DFT results

| formula | space group | system | theory | remark | result | experimental value |
|---|---|---|---|---|---|---|
| In2Ga2As3Sb | P3m1 | -1% biaxial strain in the (0001) plane | PET-OMat-S (machine-learned potential) | - | lowest zone-centre optic mode frequency (negative when imaginary) 29.20 1/cm | - |
| Nb2PtNi | I4/mmm, #139 | - | r2SCAN | - | DOS within ~0.2 eV of EF 0.711 states/eV per atom; average vF 5.124 10⁵ m/s; Drude plasma energy ħω_p averaged over directions 6.395 eV; unscreened plasma energy in the basal plane 6.512 eV; ωp ∥ c 6.155 eV; bulk resistivity × MFP, directional mean 7.661 10⁻¹⁶ Ω m² | - |
| In2GaAlP4 | Pm | -2% uniaxial strain along [010] | DD-PBE0 | - | computed Eg^dir 1.602 eV | - |
| Ba3HfZr2O9 | P-3m1, #164 | applied [0001]–[11-20] shear of +1.12% | r2SCAN | - | lowest zone-centre optic mode frequency (negative when imaginary) 88.01 1/cm | - |
| BaCu4As2 | Cmmm, #65 | - | r2SCAN | without LO-TO splitting | highest optical phonon frequency at Γ 248 1/cm | - |
| Hf2MoAg | P4/mmm, #123 | - | MACE-MPA-0 (machine-learned potential) | - | bulk modulus B0 134 GPa | - |
| HfWMo2Te8 | C2, #5 | - | HSE12s | - | computed band gap 0.00 eV | - |
| Nb6NiAu | Pm-3, #200 | - | PBEsol | - | DOS within ~0.2 eV of EF 1.300 states/eV per atom; shear modulus (VRH average) 83.22 GPa; E_VRH 219.1 GPa; stiffness matrix element C11 374.5 GPa; stiffness matrix element C12 111.3 GPa; stiffness matrix element C44 60.72 GPa | - |
| SiGe | P-4m2 | - | HSE12s | - | computed band gap 0.92 eV | Si0.5Ge0.5 (alloy, amorphous): optical gap 1.45 eV (film, hydrogenated a-Si,Ge:H, about 50 at.% Ge, glow discharge, Tauc plot) |
| Sr4ZrPb3O12 | P-1, #2 | - | r2SCAN | - | distance from strontium to the furthest atom in its first coordination sphere 2.965 Å | - |
| Zn2HfO4 | C2/m, #12 | +1% biaxial (010) strain at constant perpendicular cell length | r2SCAN+D3(BJ)-ATM | - | strain energy per atom 2.173 meV/atom; avg. in-plane stress (+ = tension) 2.779 GPa | - |
| Li5HBr3F | Cm | - | PBEsol | doubtful | CBM effective mass 1.17 m0 | - |